First-principles data

| Compound | Functional | Remark | Result |
|---|---|---|---|
| glassy Ag<sub>22</sub>Ge<sub>19</sub>As<sub>29</sub>Se<sub>30</sub> (at.%) | r2SCAN with HSE06's shift | a learned potential made the glass; this method failed a lab check: Tauc gap, between like materials | calculated Tauc gap 0.491 eV |
| amorphous Si58Mg33Y9 oxynitride with 40% N | r2SCAN with HSE06's shift | a learned potential made the glass | calculated Tauc gap 5.15 eV; real part of the refractive index at 633 nm 1.818 |
| glassy Ge<sub>33</sub>As<sub>9</sub>Te<sub>58</sub> (at.%) | r2SCAN with HSE06's shift | a learned potential made the glass; this method failed a lab check: Tauc gap, between like materials | calculated Tauc gap 0.473 eV |
| glassy (In<sub>2</sub>O<sub>3</sub>)<sub>0.389</sub>(SnO<sub>2</sub>)<sub>0.417</sub>(WO<sub>3</sub>)<sub>0.194</sub> | r2SCAN with HSE06's shift | a learned potential made the glass | calculated Tauc gap 2.94 eV; real part of the refractive index at 633 nm 2.060 |
| glassy (Al<sub>2</sub>O<sub>3</sub>)<sub>0.234</sub>(SiO<sub>2</sub>)<sub>0.377</sub>(ZnO)<sub>0.325</sub>(Li<sub>2</sub>O)<sub>0.065</sub> | r2SCAN with HSE06's shift | a learned potential made the glass | calculated Tauc gap 4.69 eV; real part of the refractive index at 633 nm 1.655 |
| glassy (Al<sub>2</sub>O<sub>3</sub>)<sub>0.6</sub>(BaO)<sub>0.24</sub>(HfO<sub>2</sub>)<sub>0.16</sub> | r2SCAN with HSE06's shift | a learned potential made the glass | calculated Tauc gap 5.91 eV; real part of the refractive index at 633 nm 1.716 |
| glassy (Ta<sub>2</sub>O<sub>5</sub>)<sub>0.351</sub>(BaO)<sub>0.365</sub>(TeO<sub>2</sub>)<sub>0.284</sub> | r2SCAN with HSE06's shift | a learned potential made the glass | calculated Tauc gap 4.29 eV; real part of the refractive index at 633 nm 1.987 |
| amorphous Ti50Nb33Ta17 oxide | r2SCAN with HSE06's shift | a learned potential made the glass | calculated Tauc gap 3.99 eV; real part of the refractive index at 633 nm 2.313 |
| glassy Si<sub>0.95</sub>Zr<sub>0.05</sub>O<sub>1.381</sub>N<sub>0.413</sub> | r2SCAN with HSE06's shift | a learned potential made the glass | calculated Tauc gap 5.04 eV; real part of the refractive index at 633 nm 1.640 |
| glassy In<sub>7</sub>Ge<sub>11</sub>Te<sub>6</sub>S<sub>76</sub> (at.%) | r2SCAN with HSE06's shift | a learned potential made the glass; this method failed a lab check: Tauc gap, between like materials | calculated Tauc gap 1.85 eV |
| glassy (SiO<sub>2</sub>)<sub>0.55</sub>(MgO)<sub>0.392</sub>(Al<sub>2</sub>O<sub>3</sub>)<sub>0.058</sub> | r2SCAN with HSE06's shift | a learned potential made the glass | calculated Tauc gap 6.10 eV; real part of the refractive index at 633 nm 1.577 |
| glassy (HfO<sub>2</sub>)<sub>0.974</sub>(Nb<sub>2</sub>O<sub>5</sub>)<sub>0.026</sub> | r2SCAN with HSE06's shift | a learned potential made the glass | calculated Tauc gap 4.91 eV; real part of the refractive index at 633 nm 2.117 |
| glassy (HfO<sub>2</sub>)<sub>0.425</sub>(ZrO<sub>2</sub>)<sub>0.324</sub>(La<sub>2</sub>O<sub>3</sub>)<sub>0.117</sub>(MgO)<sub>0.134</sub> | r2SCAN with HSE06's shift | a learned potential made the glass | calculated Tauc gap 5.34 eV; real part of the refractive index at 633 nm 2.076 |
| glassy (La<sub>2</sub>O<sub>3</sub>)<sub>0.389</sub>(SrO)<sub>0.611</sub> | r2SCAN with HSE06's shift | a learned potential made the glass | calculated Tauc gap 4.41 eV; real part of the refractive index at 633 nm 1.965 |
| glassy (La<sub>2</sub>O<sub>3</sub>)<sub>0.429</sub>(HfO<sub>2</sub>)<sub>0.571</sub> | r2SCAN with HSE06's shift | a learned potential made the glass | calculated Tauc gap 5.23 eV; real part of the refractive index at 633 nm 2.056 |
| glassy (SnO<sub>2</sub>)<sub>0.559</sub>(GeO<sub>2</sub>)<sub>0.28</sub>(In<sub>2</sub>O<sub>3</sub>)<sub>0.075</sub>(ZnO)<sub>0.086</sub> | r2SCAN with HSE06's shift | a learned potential made the glass | calculated Tauc gap 2.60 eV; real part of the refractive index at 633 nm 1.979 |
| glassy (Al<sub>2</sub>O<sub>3</sub>)<sub>0.653</sub>(ZrO<sub>2</sub>)<sub>0.347</sub> | r2SCAN with HSE06's shift | a learned potential made the glass | calculated Tauc gap 5.43 eV; real part of the refractive index at 633 nm 1.815 |
| glassy (HfO<sub>2</sub>)<sub>0.17</sub>(WO<sub>3</sub>)<sub>0.09</sub>(TeO<sub>2</sub>)<sub>0.74</sub> | r2SCAN with HSE06's shift | a learned potential made the glass | calculated Tauc gap 3.60 eV; real part of the refractive index at 633 nm 2.142 |
| glassy (SiO<sub>2</sub>)<sub>0.574</sub>(ZnO)<sub>0.362</sub>(B<sub>2</sub>O<sub>3</sub>)<sub>0.064</sub> | r2SCAN with HSE06's shift | a learned potential made the glass | calculated Tauc gap 4.71 eV; real part of the refractive index at 633 nm 1.605 |
| amorphous Hf44Sc31Al25 oxynitride with 28% N | r2SCAN with HSE06's shift | a learned potential made the glass | calculated Tauc gap 3.94 eV; real part of the refractive index at 633 nm 2.204 |
| amorphous Ge33Se44S23 | r2SCAN with HSE06's shift | a learned potential made the glass; this method failed a lab check: Tauc gap, between like materials | calculated Tauc gap 1.59 eV |
| amorphous Ge46In6Se48 | r2SCAN with HSE06's shift | a learned potential made the glass; this method failed a lab check: Tauc gap, between like materials | calculated Tauc gap 0.809 eV |
| glassy (Al<sub>2</sub>O<sub>3</sub>)<sub>0.397</sub>(SiO<sub>2</sub>)<sub>0.413</sub>(Nb<sub>2</sub>O<sub>5</sub>)<sub>0.19</sub> | r2SCAN with HSE06's shift | a learned potential made the glass | calculated Tauc gap 4.75 eV; real part of the refractive index at 633 nm 1.759 |
| glassy Sn<sub>15</sub>Ge<sub>27</sub>Se<sub>58</sub> (at.%) | r2SCAN with HSE06's shift | a learned potential made the glass; this method failed a lab check: Tauc gap, between like materials | calculated Tauc gap 1.26 eV |